DFT results

r2SCAN molecular dynamics gives one impact of a neutral 25 eV Ne atom on a-SiO2 surface at a free OH coverage of 1.4 per nm² (normally incident, aimed 0.34 Å from O at depth 0.6 Å and 1.46 Å from Si at depth 1.2 Å, substrate temperature 0 K, depths relative to the highest substrate atom, negative above it) (remark: the total energy wasn't well conserved; one trajectory, not a mean; a learned potential made the glass) a kinetic energy of the projectile at t = 41.5 fs of 2.89 eV, a kinetic energy of the projectile at t = 53.5 fs of 2.99 eV, a kinetic energy of the projectile at t = 101.5 fs of 3.08 eV, a kinetic energy of the projectile at t = 152.5 fs of 2.19 eV, a kinetic energy of the projectile at t = 246.5 fs of 1.01 eV and a kinetic energy of the projectile at t = 324.9 fs of 1.04 eV. RPBE//r2SCAN+rVV10 predicts that the reaction Me* → CH2* + H* (ligand's decomposition on a metal; following CH4 → Me* + H) on bare Cu(111) (0.88 nm² cell) (remark: not checked against measurements) has a reaction energy of 0.96 eV and an energy of reaction to the product, lowest-energy site found of 0.95 eV. HSE06 gives a substitutional Cl impurity at the O site complexed with a substitutional C impurity at the O site in monoclinic zirconium(IV) oxide (charge -2, spin 1/2, on the O site with 4 Zr at a mean 2.21 Å and the O site with 3 Zr at a mean 2.09 Å, about C1 symmetry, nucleus: O with 4 Zr at 2.15 to 2.28 Å, 3.75 Å from the atom with the most spin) (remark: the sign means little, as η is near 1) a ¹⁷O quadrupolar coupling constant CQ of -0.47 MHz and an EFG asymmetry parameter η of 0.98. RPBE//rev-vdW-DF2 gives the reaction SiF3CH3* → CH3* + SiF3* on Si-terminated ZrSi2(021) (axes c < a < b) (remark: the reactant is unbound in this method, so this means little) an activation energy (Ea) relative to the adsorbed reactant state of 1.82 eV.